DFT results

GGA-PBEsol predicts that In2SnS (R-3m) has a bulk modulus B of 51 GPa.
PET-MAD-S 1.6 (machine-learned potential) predicts that tetragonal Ca2PtIn (P4/mmm) has a bulk modulus B of 50 GPa.
SevenNet-l3i5 (machine-learned potential) gives orthorhombic Ca2Ga2O5 (Fmmm) a bulk modulus B of 117 GPa.
HSE06 gives cubic V6IrAu (Pm-3) a bulk modulus B of 235 GPa.
EAM (force field) gives monoclinic WTi4 (C2/m) a bulk modulus B of 137 GPa.
PET-OMAD-S (machine-learned potential) gives orthorhombic Sc2AlN3 (Immm) a bulk modulus B of 215 GPa.
GGA-PBEsol gives trigonal Ta2Ti4C3N3 (P3m1) a bulk modulus B of 293 GPa.
GGA-PBEsol predicts that tetragonal LaY4LiS8 (I-4) has a bulk modulus B of 79 GPa.